Pt6SnPb5 [R32] by HSE06 -> volume 22 Å³/atom
LaAuO2 [P6_3/mmc] by r2SCAN (remark: without LO-TO splitting) -> highest zone-center phonon frequency 419 cm-1
Zr3SnSTe7 [P3m1] by r2SCAN+rVV10 (remark: without LO-TO splitting) -> highest zone-center phonon frequency 269 cm-1
Pb3S2I2 [C2/m] by SCAN+rVV10 -> volume 34 Å³/atom
Ni4Nb4SiGe3 [I4mm], uniaxial strain ε = +1.5% along [110] by HSE06 -> volume 14 Å³/atom
Mg6Ni3RhCo2 [Immm] by r2SCAN -> formation energy 0.0 eV/atom
Sc2In2YN5 [R3m] by PBEsol0 -> calculated band gap 2.9 eV
Ag4Cl3Br [Pm-3m] by PBEsol -> formation energy -0.4 eV/atom